Computed values

- Sr2HgS3 (Fdd2): DFT-r2SCAN position of the hole polaron level relative to the valence band edge 0.96 eV, EST (hole) 0.35 eV
- AlH3 (Pnnm): DFT-r2SCAN position of the hole polaron level relative to the valence band edge 1.09 eV, EST (hole) 0.285 eV
- β-SrCN2: r2SCAN+rVV10 position of the hole polaron level relative to the valence band edge 1.04 eV, EST (hole) 0.29 eV
- Ca2PbO4 (Pbam): r2SCAN+rVV10 position of the hole polaron level relative to the valence band edge 0.64 eV, EST (hole) 0.19 eV
- SiTeS (P2_1/c): r2SCAN+rVV10 position of the hole polaron level relative to the valence band edge 0.71 eV, EST (hole) 0.202 eV
- La3YO6 (R-3): DFT-r2SCAN position of the hole polaron level relative to the valence band edge 1.17 eV, EST (hole) 0.47 eV
- Na2GeO3 (Cmc21): DFT-r2SCAN position of the hole polaron level relative to the valence band edge 1.98 eV, EST (hole) 0.81 eV
- Na2Al2Si3O10·3H2O (Cc): DFT-r2SCAN position of the hole polaron level relative to the valence band edge 2.72 eV, EST (hole) 1.104 eV
- Cs2MgTe2 (Ibam): r2SCAN+rVV10 position of the hole polaron level relative to the valence band edge 0.31 eV, EST (hole) 0.02 eV
- K5Br4Cl (I4/m): r2SCAN+rVV10 position of the hole polaron level relative to the valence band edge 2.46 eV, EST (hole) 0.77 eV, hole polaron hopping barrier 0.298 eV
- BiMgO3 (R3): DFT-r2SCAN position of the hole polaron level relative to the valence band edge 1.04 eV, EST (hole) 0.44 eV
- Ba3In2O6 (I4/mmm): DFT-r2SCAN position of the hole polaron level relative to the valence band edge 0.86 eV, EST (hole) 0.19 eV